DFT results

Crystal & Symmetry & Theory & Remark & Electron mobility at 300 K (mean over directions) [cm²/(V s)] & Electron mobility at 300 K (in the basal plane) [cm²/(V s)] & Hole mobility at 300 K (mean over directions) [cm²/(V s)] & Hole mobility at 300 K (in the basal plane) [cm²/(V s)] \\
\hline
ordered Sc$_{0.5}$Al$_{0.5}$N & P4/nmm, no. 129 & PBEsol on HSE06 bands + spin-orbit coupling & doubtful & 224.6 & 335.9 & 156.2 & 182.7 \\